DFT results

[r²SCAN] CdHgCl₂Br₂ [P2₁/m], P21/m-ordered, unlike-pair fraction 67% (remark: doubtful: it includes the strain energy of another functional's geometry): energy relative to the P21/m order with 0% unlike pairs = 0.414 meV/atom
[GGA-PBE] ordered W₀.₅Mo₀.₅O₃ [P2₁/m], P21/m-ordered, unlike-pair fraction 33% (remark: doubtful: it includes the strain energy of another functional's geometry): energy relative to the P21/m order with 0% unlike pairs = -0.620 meV/atom